Simulation summary

DFT-r2SCAN predicts that barium aluminosilicate (P3̄, #147) has a strongest Raman line of 102 cm-1, a strongest Raman line percent of area of 40, a strongest Raman line efficiency of 29 ×10⁻⁹ per cm per sr, a total Raman efficiency of 73 ×10⁻⁹ per cm per sr and a mean electronic permittivity of 2.49.